rev-vdW-DF2 predicts that solid Ti(C14H18)(Me)2 (C14H18 has SMILES CC1=C(C)C2=C(C)C(C)=C(C)C2=C1C) (molecular crystal, space group P21/c, 4 formula units per primitive cell) has a mean Ti-C bond length of 2.283 Å, a smallest intermolecular C–H separation of 2.61 Å, a closest approach of hydrogen atoms in different molecules of 2.28 Å and a closest approach of carbon atoms in different molecules of 3.55 Å. HSE06 + Boltzmann transport with a constant relaxation time predicts that LaCuSb2 [P4/nmm] (r2SCAN structure) (remark: the same calculation in r2SCAN missed its lab check on Hall coefficients for a constant mean free path; without dispersion, so weakly bound layers or chains may lie too far apart; the mean Hall coefficient's sign depends on the scattering that is assumed; so anisotropic that a polycrystal's value can lie far from the mean) has an ordinary RH (B ∥ a, B → 0, 295 K) of -4.84 ×10⁻¹⁰ m³/C, a RH (ordinary, B → 0, B ∥ c, T = 295 K, negative if electron-like) of 1.27 ×10⁻¹⁰ m³/C and a low-field ordinary Hall constant at 295 K, averaged over field directions (positive if hole-like) of -2.80 ×10⁻¹⁰ m³/C. LC-ωPBE-D3(BJ)/SMD//B3LYP-D4 gives the BF2-OSi(OH)3 + HF reaction in water (B–O cleavage, borosilicate glass cluster model) (associative pathway, 3 additional explicit waters, etchant concentration 1 mol/L) (remark: this method missed its lab check; in ωB97M-V/SMD it lies below a neighboring minimum, so is no barrier from that side) a first transition-state free energy with respect to infinitely separated reactants (boron–fluorine bond formation and hydrogen transfer, 25 °C) of 14.9 kJ mol⁻¹. HSE06 gives Pd_Zn in wurtzite ZnO (total spin moment of 3 μB in the +1 charge state and 2 μB in the 0 charge state) (remark: from an extrapolated curve; such barriers missed their lab check, and real ones can be far lower) a classical electron capture barrier at charge +1 from the configuration coordinate diagram of 0.11 eV. PBEsol at r2SCAN's lattice gives O_As-H_i in zinc-blende AlAs (Cs geometry, charge q = 0) (remark: further local modes may be missing) a minimum H-Al bond distance at the defect in the 64-site cell with one k-point of 1.702 Å and an average O–Al bond length (2 bonds of the defect O, 64-site supercell, single k-point) of 1.876 Å. r2SCAN on r2SCAN+rVV10 geometries gives a vacuum-separated HfO2 (101) slab containing 6 cation planes and constructed from the tetragonal structure (space group P42/nmc) (indexed to lattice parameters 3.6, 3.6 and 5.2 Å, clean slab, each 45 Å² surface cell containing 1 O vacancy and 2 Y on second-cation-layer Hf sites) (remark: not checked against measurements; the doped film is only metastable) a dopant formation energy with bixbyite Y2O3 as source and monoclinic HfO2 as sink of -0.692 eV per Y and an E_vac offset change vs. undoped film (dopant-side face − far face) of -1.14 eV. r2SCAN with semicore states gives an O atom (bonded to 2 In and 2 Zn at 2.09 to 2.28 Å) in reduced-density amorphous InGaZnO4 (ρ = 5.24 g cm⁻³) (quenched sample no. 7, free of defects) (remark: such values missed their lab check; a learned potential made the glass) a ¹⁷O NMR quadrupolar coupling parameter C_Q of -2.29 MHz. r2SCAN with semicore states predicts that an In atom (bonded to 6 O at 2.13 to 2.23 Å) in amorphous In-Ga-O with In:Ga = 3:1 (quenched sample no. 2, free of defects) (remark: such values missed their lab check, which had only other elements; a learned potential made the glass; the sign means little, as η is near 1) has a quadrupole coupling constant C_Q of ¹¹⁵In of -85 MHz. transition-state theory on HSE06-D3(BJ)//r2SCAN+rVV10 predicts that the reaction O-H* + RuCpEt(CO)2 → O-RuEt(CO)2* + CpH (RuCpEt(CO)2 = dicarbonyl(cyclopentadienyl)(ethyl)ruthenium) on amorphous SiO2 surface bearing 4.1 OH groups per nm² (1.45 nm² slab cell, gas phase at 10 Pa) (remark: r2SCAN+rVV10 missed its lab check on sticking probabilities; one patch of a glass that a learned potential made; the adsorbed and transition states count from slightly different forms of the surface; the reference surface relaxed to a lower form; the slab has a lower form; with estimated vibrations) has a log10 of the net rate per site in s⁻¹ at 150 °C, for this reaction in the absence of competing ones of -10.1, a log10 of the net rate per site in s⁻¹ at 250 °C, for this reaction in the absence of competing ones of -7.9, a log10 of the net rate per site in s⁻¹ at 350 °C, for this reaction in the absence of competing ones of -6.4 and a log10 of the net rate per site in s⁻¹ at 450 °C, for this reaction in the absence of competing ones of -5.4. r2SCAN gives an O atom (neighbours Zn at 2.04 Å (which has 4 O), Zn at 2.08 Å (4 O), In at 2.19 Å (4 O), In at 2.20 Å (6 O); 2.49 Å from the defect) at an O vacancy (charge +2; the missing O was bonded to 4 In; nearest metals In at 2.4 Å, In at 2.4 Å, In at 2.5 Å, In at 2.7 Å and Zn at 3.0 Å) in amorphous In-Zn-O with In:Zn = 1:2 (remark: such values missed their lab check; a learned potential made the glass; the structure isn't a minimum in HSE06) a ¹⁷O NMR quadrupolar coupling parameter C_Q of 5.27 MHz and a quadrupolar asymmetry of 0.44. r2SCAN + SOC predicts that orthorhombic LaCoAl4 [Pmma, no. 51] (r²SCAN geometry, b < c < a setting) has an average Fermi velocity of 3.75 ×10⁵ m/s. PBEsol gives the rutile modification of TiO2 ((101) film at +1% biaxial strain, space group P1, the ideal rutile cell's axes) (remark: the same calculation in r2SCAN+rVV10 missed its lab check; its symmetry isn't settled; r2SCAN+rVV10 missed a lab check of how strain shifts anatase's soft mode; undoped rutile TiO2 comes out much too soft) a wavenumber of the soft transverse optical phonon polarised along a of 79 cm-1, a frequency of the soft mode polarized along b of 96 cm-1, a soft-mode frequency along the c axis of 79 cm-1, a soft-mode fraction of the ionic dielectric tensor component ε_ion,aa of 0.23, a soft-mode share of the b-axis lattice permittivity of 0.21 and a relative contribution of the soft mode to the lattice dielectric constant along c of 0.86. r2SCAN gives off-center Cl on Pt's site in Pt2Al3 [P-3m1] a relaxation volume in a 180-site supercell of 10.5 Å^3, a shortest defect–Al distance of 2.15 Å, an off-center displacement of the Cl defect atom of 0.70 Å and a Bader charge on the Cl point-defect atom of -1.07 e. HSE06 gives lutetium-doped wurtzite Al0.75Sc0.25N (4.17% of cation sites) (stress-free, Al34Sc12Lu2N48 SQS supercell, one configuration) (remark: the same calculation in r2SCAN+rVV10 missed its lab check) a kt^2 of 16.9 %. r2SCAN predicts that 3C-SiC (F-43m) with Sb on 6.25% of the C sites (3.0×10²¹ cm⁻³) (periodic array of neutral dopants, at the undoped r2SCAN lattice) (remark: not checked against measurements) has an average relative change in lattice parameter for an unconstrained cell of 2.298 %, a linear lattice strain per unit dopant concentration of 7.60 Å^3 and a calculated band gap change due to dopant-induced lattice strain alone of 0.045 eV. transition-state theory on optB88-vdW//r2SCAN+rVV10 gives the reaction Hf(NO3)4 → HfN4O12* (with its ring open) at a full inhibitor layer of acetylacetone (enol) (bound by Hacac → C5H7O2* + ½ H2; 2.7 per nm²) on clean tungsten (110) surface (1.48 nm² slab cell, gas phase at 10 Pa) (remark: not checked against measurements; an upper limit; other bonds change too; with estimated vibrations) a log10 of the net rate per site in s⁻¹ at 150 °C, for this reaction in the absence of competing ones of 4.1, a log10 of the net rate per site in s⁻¹ at 250 °C, for this reaction in the absence of competing ones of 4.0 and a log10 of the net rate per site in s⁻¹ at 350 °C, for this reaction in the absence of competing ones of 4.0.